HSE06 run on TiBa2PoO6 (Fm-3m) finished: formation energy = -2.5 eV/atom
r2SCAN run on Au3Cs3As2 (R-3m) finished: formation energy = -0.6 eV/atom
r²SCAN+D4 run on Si(NH3)H3I (R3m) finished: formation energy = -0.3 eV/atom
r²SCAN+rVV10 run on OsCl4 (I4/mmm) finished: formation energy = -0.4 eV/atom [measured: OsCl4 (cubic, P4332): formation enthalpy = -255 kJ/mol (298 K)]
r2SCAN run on MnMg2Na3Se6 (C2/m) finished: formation energy = -1.1 eV/atom
r2SCAN run on InRb3TeI4 (R3m) finished: formation energy = -1.2 eV/atom
r2SCAN run on Al2Pt2K (I4/mmm) finished: formation energy = -0.7 eV/atom
r2SCAN run on TlK2H3S3 (R3) finished: formation energy = -0.7 eV/atom
r²SCAN+rVV10 run on Ba2AsP5 (P1) finished: formation energy = -0.8 eV/atom
r2SCAN run on Mn3FeCo2As3 (Amm2) finished: formation energy = -0.3 eV/atom
r²SCAN+rVV10 run on Mo7Rb3S14Cl3 (P1) finished: formation energy = -1.2 eV/atom
HSE06 run on SnMg2F6 (P-31m) finished: formation energy = -3.2 eV/atom
r2SCAN run on Cu2Ag2Rb3O8 (P-1) finished: formation energy = -0.8 eV/atom
r2SCAN run on In11Rh2 (Pm) finished: formation energy = -0.2 eV/atom
r2SCAN run on LuTlCs2F6 (P21/c) finished: formation energy = -3.3 eV/atom
r²SCAN+rVV10 run on K2PbCuCl6 (P21/c) finished: formation energy = -1.6 eV/atom
r2SCAN run on NiTeO4 (I41/a) finished: formation energy = -1.1 eV/atom
r2SCAN run on Tl2Cu2TiS4 (P42/mcm) finished: formation energy = -0.8 eV/atom
r2SCAN run on AlYbLiF6 (P-31c) finished: formation energy = -3.8 eV/atom
r²SCAN+rVV10 run on In2NaKTe4 (I-4) finished: formation energy = -0.7 eV/atom
r2SCAN run on AgRuO3 (R-3c) finished: formation energy = -0.8 eV/atom
r2SCAN run on Be7Y2S (R32) finished: formation energy = -0.3 eV/atom
PBE run on CoNaRb2O4 (I-42m) finished: formation energy = -1.1 eV/atom
r²SCAN+U run on VMnSiO5 (Cc) finished: formation energy = -2.6 eV/atom